Simulation summary

According to PBEsol, AlNO4 in I-4 (remark: without LO-TO splitting) has a maximum zone-center phonon frequency (no LO-TO splitting) of 941 1/cm.

At the PET-OMat-S (machine-learned potential) level, Na2MnCoAs2 in P-4m2 (remark: without LO-TO splitting) shows a maximum zone-center phonon frequency (no LO-TO splitting) of 263 1/cm.